DFT results

At the PET-OMAD-S (machine-learned potential) level, Y2Ga2AlN5 (I-4m2) shows an elastic tensor component C44 of 20.33 GPa.
At the GFN1-xTB (tight binding) level, V5NbC3N3 (P3m1) shows an elastic tensor component C44 of 106.0 GPa.